DFT results

r²SCAN on HSE06 geometries run on w-AlN, Ca_{Al}–Ge_{Al} complex, charge +1, spin 1/2, about C1 symmetry, nucleus: Al with 4 N at 1.86 to 1.90 Å, 1.9 Å from the atom with the most spin, the lower in isotropic coupling's size of 2 such finished: quadrupole coupling constant CQ(²⁷Al) = 5.74 MHz, atomic spin population (Voronoi partitioning) = -0.006 electrons
HSE06 hybrid DFT run on sapphire (Al2O3), W_{i}, charge +2, spin 1, about S6 symmetry, nucleus: Al with 6 O at 1.78 to 2.18 Å, 2.31 Å from the atom with the most spin, mean of 2 alike finished: quadrupole coupling constant CQ(²⁷Al) = -9.05 MHz, η_EFG = 0.00, atomic spin population (Voronoi partitioning) = 0.004 electrons, PAW-sphere s spin population of the atom = -0.005 electrons, p-orbital spin population in the atom's PAW sphere = -0.004 electrons, Nd↑ − Nd↓ in the atom's PAW sphere = 0.002 electrons